DFT results

[r²SCAN+rVV10] bare InP(110), Ru atom (bonded to 4 O) of intact adsorbed RuO4, coverage 0.68 per nm² (remark: partly dissociated, with a bond stretched by over 18%; at best metastable, as a reacted form is lower): distance from Ru to its nearest bonded O neighbour = 1.74 angstrom, length of the longest ruthenium–oxygen bond = 2.10 angstrom, perpendicular height above the outermost heavy atom of the adsorbate-free substrate = 1.4 angstrom
[r²SCAN on HSE06 geometries] zinc-blende GaP [F-43m], Cd on Ga's site next to O on P's site, charge -1, spin 1/2, about C3v symmetry, nucleus: Ga with 4 P at 2.36 to 2.38 Å, 4.0 Å from the atom with the most spin, mean of 6 alike (remark: this charge is never the stable one; probably depends on the cell's size; the isotropic part lacks core polarization; in a test radical the isotropic part was over 25% off the all-electron value): isotropic hf interaction constant a of ⁶⁹Ga = 119 MHz, ⁶⁹Ga anisotropic hyperfine parameter b (A∥ = a + 2b) = 3.04 MHz
[RPBE on r²SCAN geometries] vanadium(III) nitride [No. 187], Li(V) (remark: not checked against measurements): solution energy of Li relative to bulk Li and bulk V = 2.66 eV
[LC-ωPBE-D3(BJ)/SMD//B3LYP-D4] aqueous cleavage of the Si-O bond of Si(OH)2-O in the ring Si(OH)2O(SiH2O)4 (a cluster model of SiO2) by HF2⁻ with NH4⁺, associative mechanism, 3 additional explicit waters, preformed etchant complex at 1 mol/L (remark: this method missed its lab check; in ωB97M-V/SMD it lies below a neighboring minimum, so is no barrier from that side): ΔG of TS2 vs. separated reactants (H transfer, 25 °C) = 32.9 kJ mol⁻¹
[HSE06-D3(BJ)//r²SCAN+rVV10 with a ωB97M-V cluster correction] β-Si3N4(0001) with 6.0 NH2 and 6.0 NH per nm², reaction N-H* + N-AlMe(OiPr)* → (N)2Al(OiPr)* + CH4 (later ligand exchange; following N-H* + AlMe2(OiPr) → N-AlMe(OiPr)* + CH4; the grafted Al is bonded to one N and two NH2 of the surface), 1.50 nm² cell (remark: not checked against measurements; other bonds change too): reaction energy to the separated products = 0.00 eV, reaction energy to the adsorbed products, before desorption = -0.16 eV, E_des of the gas-phase product = 0.16 eV
[HSE06 ΔSCF on r²SCAN+rVV10 geometries] SiO2(101) (α-cristobalite, 4.9 NH2 nm⁻²), O atom (bonded to N of the surface) of reacted O3 (split into H2NO (with NH2 from the slab, with no bond to the surface) and O2 (on Si)), areal coverage of 0.61 per square nanometer (remark: its lab check passed, but had no case like this; one of several forms of this termination; the surface is metastable, as it has a lower form; other products may be lower; less sure, as electrons probably drifted into a level that the hole pulls down): E_B(O 1s) (adsorbate-free surface E_vac = 0, calibrated to one experimental line) = 538.01 eV, O 1s relative binding energy (substrate line set to zero) = 1.71 eV
[HSE06 on r²SCAN+rVV10 geometries] ZnS in the flat-layer P6_3/mmc-type hexagonal structure (planarity imposed), 33.3% of cation sites occupied by Mg, relaxed lattice parameters and positions (zero stress), one Zn32Mg16S48 SQS, no configurational averaging (remark: not checked against measurements): valence-band maximum relative to that of the wurtzite phase, aligned at the anions = 0.38 eV, CBM relative to wurtzite CBM (aligned at the anions) = -0.66 eV
[HSE06] Al2SbAs [P-4m2], Bi on Al's site, an ordered alloy: zero-phonon energy for electron capture at a centre of charge +1 = 0.76 eV, relaxation energy E_rel (electron capture, initial charge +1) = 0.14 eV, avg. phonon energy (e⁻ capture at q = +1) = 30 meV, lower-bound Huang-Rhys factor for capture of an electron by the defect with charge +1 = 4.8, classical barrier for electron capture by multiphonon emission at a center of charge +1 = 0.67 eV, luminescence peak if a centre of charge +1 captures an electron radiatively = 0.62 eV